r²SCAN predicts that Ca4 Se5 Zn1(112̄3) surface (R3m) has a surface energy of 0.46 J/m2.

r²SCAN+rVV10 gives La2 Tc2 U1(111̄) surface (C2/c) a surface energy of 1.27 J/m2.

r²SCAN+rVV10 predicts that Nb6 O29 Sr14(11̄0) surface (P1) has a surface energy of 1.13 J/m2.

r²SCAN+rVV10 predicts that Ag6 Cl12 Mn1(011̄2) surface (R3̄) has a surface energy of 0.30 J/m2.

r²SCAN+rVV10 predicts that the (021) surface of Ba2In2Se5 (Pbca) (remark: perhaps lowered by a distortion) has a surface energy of 0.61 J/m2.

r²SCAN gives C4 Nb1 Ti4(101) surface (C2/m) a surface energy of 2.12 J/m2.

r²SCAN+rVV10 predicts that Bi1 Lu1 Te3(112̄0) surface (R3m) has a surface energy of 0.71 J/m2.

r²SCAN gives the (015) surface of NbPt2 (Immm) a surface energy of 2.42 J/m2.

r²SCAN+rVV10 predicts that H2 Hf1 Te1(0001) surface (R3m) (remark: may be polar) has a surface energy of 0.92 J/m2.

r²SCAN+rVV10 gives Pd2 Sn4 Sr1(110) surface (Cmcm) a surface energy of 1.00 J/m2.

r²SCAN gives Hf2 Ir1 Tc1(331) surface (Fm3̄m) a surface energy of 2.84 J/m2.

r²SCAN gives Au4 In3 Pb3(0001) surface (P3m1) a surface energy of 0.53 J/m2.

r²SCAN gives the (10-1) surface of NiTaO4 (P2/c) a surface energy of 1.40 J/m2.

r²SCAN predicts that Gd1 O4 Pt2(100) surface (I4₁/a) has a surface energy of 1.77 J/m2.

r²SCAN gives Gd2 In1 O7 Sb1(010) surface (Imma) a surface energy of 1.27 J/m2.

r²SCAN predicts that Co1 Mn3(131) surface (Cmcm) has a surface energy of 2.20 J/m2.

r²SCAN+rVV10 gives a (101̄1)-oriented surface of thallium arsenic selenide (Tl₃AsSe₃) (R3m) a surface energy of 0.26 J/m2.

r²SCAN+rVV10 gives Hg1 In6 Te4(101) surface (P1̄) a surface energy of 0.43 J/m2.

r²SCAN predicts that the (100) surface of NiGaGe (F-43m) (no spin) has a surface energy of 1.49 J/m2.

r²SCAN+rVV10 gives the (111) surface of Si2BP (I-42d) (remark: may be polar) a surface energy of 2.03 J/m2.

r²SCAN predicts that a (101̄1)-oriented surface of lanthanum fluoride selenide (LaSeF) (P6₃/mmc) has a surface energy of 0.69 J/m2.

r²SCAN+rVV10 gives the (310) surface of Hg2BeTe3 (Cmc21) a surface energy of 0.30 J/m2.

r²SCAN predicts that C3 Hf4 N1(011̄8) surface (R3̄m) has a surface energy of 1.81 J/m2.

r²SCAN predicts that Ag1 Cu1 In10 S16(111) surface (P4̄m2) has a surface energy of 0.49 J/m2.

r²SCAN gives Ca1 Fe1 O1 Se1(013) surface (Pnma) a surface energy of 0.47 J/m2.

r²SCAN gives Ga1 Mn6 Sn5 Zr1(0001) surface (P6̄m2) a surface energy of 0.76 J/m2.

r²SCAN gives orthorhombic yttrium nickelate(112) surface a surface energy of 1.50 J/m2.

r²SCAN+rVV10 gives the (221) surface of In3GaSb4 (P-43m) a surface energy of 0.47 J/m2.

r²SCAN gives Co1 Sc2(312) surface (I4/mcm) a surface energy of 1.26 J/m2.

r²SCAN predicts that Al1 Fe4 Zr1(331) surface (F4̄3m) has a surface energy of 2.26 J/m2.

r²SCAN+rVV10 gives a (201)-oriented surface of potassium thioantimonite (K₃SbS₃) (P2₁3) a surface energy of 0.37 J/m2.

r²SCAN predicts that Au2 Pt3(0001) surface (R3̄m) has a surface energy of 0.93 J/m2.